chalcopyrite magnesium silicon arsenide was studied in r2SCAN+rVV10, where its phonon thermal conductivity κ$_{ph}$ in the direction where it is highest, from the Boltzmann equation with r2SCAN at 300 K equals 19.78 W m-1 K-1.

Y$_4$BS$_3$ (Cmmm) was studied in DFT-r2SCAN, where its calculated energy gap equals 0.0 eV.

Zr$_2$Sc$_6$O (C2/m) was studied in DFT-r2SCAN, where its mean atomic volume equals 21 Å^3/atom.

Ba$_2$OTe (P4/nmm) was studied in HSEsol, of the electrons alone, at long wavelengths, where its Δn equals 0.074 and its optical refractive index equals 2.194.

Within r2SCAN+rVV10, the (01-2) surface of VSb$_3$O$_7$ (P-1) (remark: perhaps lowered by a distortion) is found to have a surface formation energy of 0.5 J/m2.

Within DFT-r2SCAN, the (101) surface of AlInNa$_2$Te$_4$ (I-4) is found to have a surface formation energy of 0.3 J/m2.

Dy$_2$PbTe$_4$ (P2/m) was studied in DFT-HSE06 (remark: 4f levels left out), where its calculated smallest direct gap equals 1.74 eV.

V$_2$TaC (Cmcm) was studied in DFT-r2SCAN, where its shear modulus equals 164 GPa and its modulus of elasticity equals 410 GPa.

Within r2SCAN, from the optical spectrum, Zr$_3$Hf$_2$N$_4$ (P-3m1) is found to have an intraband plasma energy ħω_p of 3.98 eV.

Within DFT-r2SCAN, CdGaSbS (R3m) is found to have a magnetic moment per atom of 0.0 Bohr magnetons per atom.

Within isotropic Eliashberg theory in r2SCAN, D023-Ga$_3$Zr (I4/mmm) is found to have an isotropic Eliashberg T$_c$ (r2SCAN, SOC-corrected where applicable) of 0.0 K.

Within DFT-r2SCAN, Pt$_2$Sc$_2$Li (Immm) is found to have a bulk modulus B of 115 GPa.